Simulation summary

At the r2SCAN level, K2B4O5(OH)4·H2O (P-1) shows a B/G of 2.36, a longitudinal wave velocity of 4.96 km/s, a vt of 2.58 km/s, a Debye velocity of 2.89 km/s, a θD of 397 K and a minimum lattice contribution to the thermal conductivity of 1.2 W/(m·K).

According to r2SCAN+rVV10, hexagonal La₃MnGaSe₇ (No. 173) has a B/G of 2.10, a longitudinal wave velocity of 3.85 km/s, a vt of 2.08 km/s, a Debye velocity of 2.32 km/s, a θD of 234 K and a minimum lattice contribution to the thermal conductivity of 0.51 W/(m·K).

At the r2SCAN level, monoclinic Hf₂Ti₃C₄ (No. 12) (remark: metallic, and in good metals electrons carry most of the heat) shows a B/G of 1.33, a longitudinal wave velocity of 7.01 km/s, a vt of 4.30 km/s, a Debye velocity of 4.75 km/s, a θD of 613 K and a minimum lattice contribution to the thermal conductivity of 1.6 W/(m·K).

According to r2SCAN, tetragonal Ba₂SmCu₃O₆ (No. 123) has a B/G of 2.24, a longitudinal wave velocity of 5.03 km/s, a vt of 2.66 km/s, a Debye velocity of 2.97 km/s, a θD of 360 K and a minimum lattice contribution to the thermal conductivity of 0.95 W/(m·K).

At the r2SCAN+rVV10 level, La3Se2S (Immm) (remark: metallic, and in good metals electrons carry most of the heat) shows a B/G of 2.15, a longitudinal wave velocity of 4.55 km/s, a vt of 2.44 km/s, a Debye velocity of 2.72 km/s, a θD of 270 K and a minimum lattice contribution to the thermal conductivity of 0.58 W/(m·K).

According to r2SCAN, tetragonal ordered Hf₀.₇₅Zr₀.₂₅Zn (No. 123) (remark: metallic, and in good metals electrons carry most of the heat) has a B/G of 2.23, a longitudinal wave velocity of 4.36 km/s, a vt of 2.31 km/s, a Debye velocity of 2.58 km/s, a θD of 295 K and a minimum lattice contribution to the thermal conductivity of 0.73 W/(m·K).

According to r2SCAN, BaZn3 (Cmcm) (remark: metallic, and in good metals electrons carry most of the heat) has a B/G of 2.16, a longitudinal wave velocity of 3.46 km/s, a vt of 1.85 km/s, a Debye velocity of 2.06 km/s, a θD of 214 K and a minimum lattice contribution to the thermal conductivity of 0.48 W/(m·K).

At the r2SCAN level, orthorhombic Ni₂IrB (No. 63) (remark: metallic, and in good metals electrons carry most of the heat) shows a B/G of 3.11, a longitudinal wave velocity of 5.48 km/s, a vt of 2.60 km/s, a Debye velocity of 2.92 km/s, a θD of 401 K and a minimum lattice contribution to the thermal conductivity of 1.3 W/(m·K).

According to r2SCAN, monoclinic Y₃Pt₄Ga₂ (No. 12) (remark: metallic, and in good metals electrons carry most of the heat) has a B/G of 4.75, a longitudinal wave velocity of 3.74 km/s, a vt of 1.52 km/s, a Debye velocity of 1.72 km/s, a θD of 189 K and a minimum lattice contribution to the thermal conductivity of 0.51 W/(m·K).

At the r2SCAN+rVV10 level, Au2SCl2 (P-1) shows a B/G of 3.19, a longitudinal wave velocity of 2.43 km/s, a vt of 1.14 km/s, a Debye velocity of 1.28 km/s, a θD of 136 K and a minimum lattice contribution to the thermal conductivity of 0.33 W/(m·K).

At the r2SCAN+rVV10 level, rhombohedral TlTmTe₂ (No. 166) shows a B/G of 1.63, a longitudinal wave velocity of 2.95 km/s, a vt of 1.71 km/s, a Debye velocity of 1.90 km/s, a θD of 176 K and a minimum lattice contribution to the thermal conductivity of 0.34 W/(m·K).

According to r2SCAN, orthorhombic LaMn₆GaGe₅ (No. 38) (remark: metallic, and in good metals electrons carry most of the heat) has a B/G of 1.26, a longitudinal wave velocity of 4.67 km/s, a vt of 2.90 km/s, a Debye velocity of 3.20 km/s, a θD of 373 K and a minimum lattice contribution to the thermal conductivity of 0.90 W/(m·K).

At the r2SCAN level, KVTeO5 (P21/c) shows a B/G of 1.56, a longitudinal wave velocity of 3.94 km/s, a vt of 2.32 km/s, a Debye velocity of 2.57 km/s, a θD of 307 K and a minimum lattice contribution to the thermal conductivity of 0.77 W/(m·K).

According to r2SCAN, monoclinic Ba₂RhIn₂ (No. 12) (remark: metallic, and in good metals electrons carry most of the heat) has a B/G of 2.55, a longitudinal wave velocity of 2.79 km/s, a vt of 1.42 km/s, a Debye velocity of 1.59 km/s, a θD of 148 K and a minimum lattice contribution to the thermal conductivity of 0.31 W/(m·K).

According to r2SCAN+rVV10, rhombohedral PtSe₂ (No. 166) has a B/G of 1.84, a longitudinal wave velocity of 2.93 km/s, a vt of 1.65 km/s, a Debye velocity of 1.83 km/s, a θD of 195 K and a minimum lattice contribution to the thermal conductivity of 0.44 W/(m·K).

According to r2SCAN, monoclinic SrN (No. 12) has a B/G of 1.52, a longitudinal wave velocity of 4.53 km/s, a vt of 2.69 km/s, a Debye velocity of 2.97 km/s, a θD of 319 K and a minimum lattice contribution to the thermal conductivity of 0.72 W/(m·K).

At the r2SCAN level, cubic NbNi₃Se₄ (No. 215) shows a B/G of 2.26, a longitudinal wave velocity of 3.49 km/s, a vt of 1.84 km/s, a Debye velocity of 2.06 km/s, a θD of 222 K and a minimum lattice contribution to the thermal conductivity of 0.52 W/(m·K).

According to r2SCAN+U, trigonal Mn₃B₇O₁₃F boracite has a B/G of 1.66, a longitudinal wave velocity of 8.62 km/s, a vt of 4.98 km/s, a Debye velocity of 5.53 km/s, a θD of 776 K and a minimum lattice contribution to the thermal conductivity of 2.3 W/(m·K).

At the r2SCAN level, Sc4NiPd2Zn (R-3m) (remark: metallic, and in good metals electrons carry most of the heat) shows a B/G of 3.29, a longitudinal wave velocity of 5.00 km/s, a vt of 2.32 km/s, a Debye velocity of 2.62 km/s, a θD of 300 K and a minimum lattice contribution to the thermal conductivity of 0.80 W/(m·K).

At the r2SCAN+U level, LiMnP3O9 (P212121) shows a B/G of 2.03, a longitudinal wave velocity of 6.49 km/s, a vt of 3.54 km/s, a Debye velocity of 3.95 km/s, a θD of 522 K and a minimum lattice contribution to the thermal conductivity of 1.5 W/(m·K).

At the r2SCAN level, rhombohedral SrNiCuGe (No. 160) (remark: metallic, and in good metals electrons carry most of the heat) shows a B/G of 2.23, a longitudinal wave velocity of 4.42 km/s, a vt of 2.34 km/s, a Debye velocity of 2.62 km/s, a θD of 289 K and a minimum lattice contribution to the thermal conductivity of 0.70 W/(m·K).

According to r2SCAN+U+rVV10, VRe2O9 (Cmc21) has a B/G of 1.49, a longitudinal wave velocity of 3.64 km/s, a vt of 2.17 km/s, a Debye velocity of 2.40 km/s, a θD of 290 K and a minimum lattice contribution to the thermal conductivity of 0.73 W/(m·K).

According to r2SCAN+U, tetragonal ZnV₂O₄ (No. 88) has a B/G of 2.62, a longitudinal wave velocity of 7.41 km/s, a vt of 3.73 km/s, a Debye velocity of 4.18 km/s, a θD of 566 K and a minimum lattice contribution to the thermal conductivity of 1.7 W/(m·K).

At the r2SCAN+rVV10 level, PNF2 (Cmc21) shows a B/G of 2.18, a longitudinal wave velocity of 3.33 km/s, a vt of 1.78 km/s, a Debye velocity of 1.98 km/s, a θD of 250 K and a minimum lattice contribution to the thermal conductivity of 0.69 W/(m·K).

At the r2SCAN level, cubic ScMnNi₄ (No. 216) (remark: metallic, and in good metals electrons carry most of the heat) shows a B/G of 2.14, a longitudinal wave velocity of 6.04 km/s, a vt of 3.24 km/s, a Debye velocity of 3.62 km/s, a θD of 462 K and a minimum lattice contribution to the thermal conductivity of 1.3 W/(m·K).

According to r2SCAN, HfZrPd (P4/mmm) (remark: metallic, and in good metals electrons carry most of the heat) has a B/G of 2.49, a longitudinal wave velocity of 4.45 km/s, a vt of 2.28 km/s, a Debye velocity of 2.55 km/s, a θD of 282 K and a minimum lattice contribution to the thermal conductivity of 0.69 W/(m·K).

According to r2SCAN, Th3Al2 (P4/mbm) (remark: metallic, and in good metals electrons carry most of the heat) has a B/G of 1.85, a longitudinal wave velocity of 3.55 km/s, a vt of 1.99 km/s, a Debye velocity of 2.21 km/s, a θD of 218 K and a minimum lattice contribution to the thermal conductivity of 0.46 W/(m·K).

According to r2SCAN, BaNiSe2 (P4/nmm) has a B/G of 1.94, a longitudinal wave velocity of 3.56 km/s, a vt of 1.97 km/s, a Debye velocity of 2.19 km/s, a θD of 223 K and a minimum lattice contribution to the thermal conductivity of 0.49 W/(m·K).

According to r2SCAN+rVV10, rhombohedral Cs₂PbNb₆Cl₁₈ (No. 148) has a B/G of 1.93, a longitudinal wave velocity of 3.32 km/s, a vt of 1.84 km/s, a Debye velocity of 2.05 km/s, a θD of 209 K and a minimum lattice contribution to the thermal conductivity of 0.46 W/(m·K).

According to r2SCAN, tetragonal ZrPd₇As₂ (No. 139) (remark: metallic, and in good metals electrons carry most of the heat) has a B/G of 3.67, a longitudinal wave velocity of 4.69 km/s, a vt of 2.10 km/s, a Debye velocity of 2.36 km/s, a θD of 277 K and a minimum lattice contribution to the thermal conductivity of 0.76 W/(m·K).

According to r2SCAN+rVV10, orthorhombic Pb₂BiAuTe₂S₃ (No. 59) (remark: metallic, and in good metals electrons carry most of the heat) has a B/G of 2.26, a longitudinal wave velocity of 3.06 km/s, a vt of 1.62 km/s, a Debye velocity of 1.81 km/s, a θD of 180 K and a minimum lattice contribution to the thermal conductivity of 0.39 W/(m·K).

According to r2SCAN, orthorhombic LaY₂PdPt₂Sn₃ (No. 38) (remark: metallic, and in good metals electrons carry most of the heat) has a B/G of 2.12, a longitudinal wave velocity of 4.24 km/s, a vt of 2.28 km/s, a Debye velocity of 2.55 km/s, a θD of 269 K and a minimum lattice contribution to the thermal conductivity of 0.62 W/(m·K).